Computed values

- gallium mononitride, Fe substitutional on Ga paired with a Ga-site vacancy, charge -2, spin 3, about C1 symmetry, nucleus: Ga with 4 N at 1.90 to 1.96 Å, 3.17 Å from the atom with the most spin: PBEsol on HSE06 geometries (remark: not a gapped ground state in this method; the isotropic part lacks core polarization) isotropic ⁶⁹Ga hyperfine coupling a -2.90 MHz, axial ⁶⁹Ga hyperfine coupling b (A∥ = a + 2b) 1.16 MHz
- zinc-blende GaP (F-43m), vacancy of Ga next to a vacancy of P, charge +2, spin 1, about Cs symmetry, nucleus: Ga with 4 P at 2.35 to 2.37 Å, 4.43 Å from the atom with the most spin, mean of 2 alike: DD-PBE0 on HSE06 geometries (remark: the isotropic part lacks core polarization) isotropic ⁶⁹Ga hyperfine coupling a -17.6 MHz, axial ⁶⁹Ga hyperfine coupling b (A∥ = a + 2b) 0.92 MHz
- monoclinic indium gallium zinc oxide (P2/m, No. 10), Co substitutional on Ga, Ga and Zn ordered in rows, charge 0, spin 2, about Cs symmetry, nucleus: Ga with 5 O at 1.88 to 2.10 Å, 3.08 Å from the atom with the most spin: HSE06 (remark: the isotropic part lacks core polarization) isotropic ⁶⁹Ga hyperfine coupling a -7.93 MHz, axial ⁶⁹Ga hyperfine coupling b (A∥ = a + 2b) 0.46 MHz
- monoclinic gallia, N at an interstitial site, charge +2, spin 1/2, about C1 symmetry, nucleus: Ga with 6 O at 1.91 to 2.17 Å, 3.28 Å from the atom with the most spin: PBEsol on HSE06 geometries (remark: the isotropic part lacks core polarization) isotropic ⁶⁹Ga hyperfine coupling a 54.3 MHz, axial ⁶⁹Ga hyperfine coupling b (A∥ = a + 2b) 4.04 MHz
- gallium monoarsenide, N at an interstitial site, charge 0, spin 1/2, about C2v symmetry, nucleus: Ga with 4 As at 2.43 to 2.45 Å, 5.8 Å from the atom with the most spin, mean of 4 alike: PBEsol on HSE06 geometries (remark: the isotropic part lacks core polarization) isotropic ⁶⁹Ga hyperfine coupling a 26.5 MHz, axial ⁶⁹Ga hyperfine coupling b (A∥ = a + 2b) 2.73 MHz